Simulation summary

compound; case; method; remark; result
amorphous SiO₂ with 4.1 OH per 100 Å² of surface; "reaction [C4H9O3P]H* + HfCp(NMe2)3 → [C4H9O3P]Hf(C5H5)(NMe2)2* + HNMe2 (HfCp(NMe2)3 = (cyclopentadienyl)tris(dimethylamido)hafnium) at a full inhibitor layer of butylphosphonic acid (bound by BuPO3H2 + OH* → PC4H10O3* + H2O; 3.4 per nm²), 1.45 nm² cell, gas at 10 Pa"; transition-state theory on HSE06-D3(BJ)//r2SCAN+rVV10; "not checked against measurements; from a constrained structure, not a true saddle; one patch of a glass that a learned potential made; the slab has a lower form; the top may be a constrained point on the way into the layer; with estimated vibrations"; "Arrhenius activation energy for reaction from the adsorbed state (250 °C) 0.56 eV; log10 of the surface reaction rate constant relative to the adsorbed state, k in s⁻¹, T = 250 °C 4.8; log10 of the rate constant of the reverse reaction in s⁻¹ at 250 °C -2.3; log10 of the reaction probability at 250 °C -8.1"
amorphous Si3N4 with 4.3 NH2 and 4.3 NH per nm²; reaction N-H* + Hf(OiPr)4 → N-Hf(OiPr)3* + iPrOH (Hf(OiPr)4 = tetraisopropoxohafnium), 2.33 nm² cell, gas at 10 Pa; transition-state theory on optB88-vdW//r2SCAN+rVV10; "r2SCAN+rVV10 missed its lab check on sticking probabilities; its edge-sharing tetrahedra may be unusually reactive; one patch of a glass that a learned potential made; the slab has a lower form"; "Arrhenius activation energy for reaction from the adsorbed state (250 °C) 0.79 eV; log10 of the surface reaction rate constant relative to the adsorbed state, k in s⁻¹, T = 250 °C 5.8; log10 of the rate constant of the reverse reaction in s⁻¹ at 250 °C 12.6; log10 of the reaction probability at 250 °C 0.0"
clean TiN(100) surface; "reaction [C6H6N]* + Zr(NMe2)4 → NMe2* + [C6H6N]Zr(NMe2)3* (Zr(NMe2)4 = tetrakis(dimethylamido)zirconium) at a full inhibitor layer of aniline (bound by aniline → C6H6N* + ½ H2; 4.5 per nm²), less one molecule per cell,, 1.78 nm² cell, gas at 10 Pa"; transition-state theory on r2SCAN+rVV10; "not checked against measurements; an unconfirmed saddle; with estimated vibrations"; "Arrhenius activation energy for reaction from the adsorbed state (250 °C) 1.39 eV; log₁₀ of the Arrhenius prefactor for the surface reaction starting from the adsorbed state, in s⁻¹, at 250 °C 7.4; log10 of the surface reaction rate constant relative to the adsorbed state, k in s⁻¹, T = 250 °C -5.9; log10 of the forward rate per site in s⁻¹ at 250 °C, ignoring the reverse reaction -14.4"
buckled-dimer p(2×2) phase of the clean (100) face of germanium; reaction SiH3Cl → SiH3* + Cl*, 1.28 nm² cell, gas at 10 Pa; transition-state theory on optB88-vdW//r2SCAN+rVV10; "r2SCAN+rVV10 missed its lab check on sticking probabilities; a lower path may exist"; "Arrhenius activation energy for reaction from the adsorbed state (250 °C) 0.35 eV; log10 of the surface reaction rate constant relative to the adsorbed state, k in s⁻¹, T = 250 °C 8.0; log10 of the rate constant of the reverse reaction in s⁻¹ at 250 °C 1.4; log10 of the forward rate per site in s⁻¹ at 250 °C, ignoring the reverse reaction 0.9"
Cl-covered m-HfO₂(1̄11) (terminal: 2.3 nm⁻², bridging: 6.9 nm⁻²); reaction Cl* + SiMe3(NMe2) → NMe2* + SiMe3Cl (SiMe3(NMe2) = (dimethylamino)trimethylsilane), 1.31 nm² cell, gas at 10 Pa; transition-state theory on rev-vdW-DF2//r2SCAN+rVV10; "this method missed its lab check on sticking probabilities; includes the strain of a crowded layer"; "Arrhenius activation energy for reaction from the adsorbed state (250 °C) 2.80 eV; log10 of the surface reaction rate constant relative to the adsorbed state, k in s⁻¹, T = 250 °C -17.2; log10 of the rate constant of the reverse reaction in s⁻¹ at 250 °C -11.1; log10 of the reaction probability at 250 °C -31.1"
clean W(110) surface; "reaction HfCp(NMe2)3 → C11H22HfN3* + H* (by C-H scission; HfCp(NMe2)3 = (cyclopentadienyl)tris(dimethylamido)hafnium) at a full inhibitor layer of acetylacetone (enol) (bound by Hacac → C5H7O2* + ½ H2; 2.7 per nm²), 1.48 nm² cell, gas at 10 Pa"; transition-state theory on optB88-vdW//r2SCAN+rVV10; "not checked against measurements; with estimated vibrations"; "Arrhenius activation energy for reaction from the adsorbed state (250 °C) 2.21 eV; log10 of the surface reaction rate constant relative to the adsorbed state, k in s⁻¹, T = 250 °C -13.0; log10 of the reaction probability at 250 °C -23.9"
amorphous MoO3 with 4.1 OH per nm² (a model of molybdenum's native oxide); reaction O-H* + Ru(dmbd)(CO)3 → O-Ru(CO)3(dmbd·H)* (Ru(dmbd)(CO)3 = tricarbonyl(2,3-dimethylbutadiene)ruthenium), 1.46 nm² cell, gas at 10 Pa; transition-state theory on r2SCAN+rVV10; "this method missed its lab check on sticking probabilities; a lower path may exist; a structure isn't fully relaxed; an electron probably moves on adsorption; one patch of a glass that a learned potential made; the path was followed in a higher electronic state"; "Arrhenius activation energy for reaction from the adsorbed state (250 °C) 0.67 eV; log₁₀ of the Arrhenius prefactor for the surface reaction starting from the adsorbed state, in s⁻¹, at 250 °C 13.5; log10 of the surface reaction rate constant relative to the adsorbed state, k in s⁻¹, T = 250 °C 7.1; log10 of the forward rate per site in s⁻¹ at 250 °C, ignoring the reverse reaction 0.9"
clean Ru(0001) surface; "reaction [CHO2]* + HfCl4 → Cl* + [CHO2]HfCl3* at a full inhibitor layer of HCOOH (bound by HCOOH → CHO2* + ½ H2; 7.6 per nm²), less one molecule per cell,, 1.57 nm² cell, gas at 10 Pa"; transition-state theory on rev-vdW-DF2//r2SCAN+rVV10; "not checked against measurements; with estimated vibrations"; "Arrhenius activation energy for reaction from the adsorbed state (250 °C) 0.35 eV; log10 of the surface reaction rate constant relative to the adsorbed state, k in s⁻¹, T = 250 °C 9.7; log10 of the rate constant of the reverse reaction in s⁻¹ at 250 °C 12.5; log10 of the forward rate per site in s⁻¹ at 250 °C, ignoring the reverse reaction 4.1"